| compound | symmetry | system | method | remark | result |
|---|---|---|---|---|---|
| B$_5$P$_3$As$_2$ | #44 | P-site Se (SeP) (site 2 of 2), 1 in 9 | r²SCAN+rVV10 | doubtful: it includes the strain energy of another functional's geometry | substitutional energy 2.50 eV |
| Cd$_2$AsP$_3$ | #5 | - | DFT (PBEsol) | - | v$_t$ (polycrystal) 2.309 km s⁻¹; θ$_D$ from the mean sound velocity 271.9 K |
| HfZrTaS$_6$ | - | neutral S vacancy (VS) (next to 1 Hf and 2 Zr) in a sheet, 27-atom cell | DFT (PBEsol) | doubtful: differences from other cells or methods may come from unequal k-meshes, smearings or other settings | work function 5.30 eV |
| PdPtCl$_4$ | #7 | - | HSE06@PBE | - | calculated smallest direct gap 2.349 eV |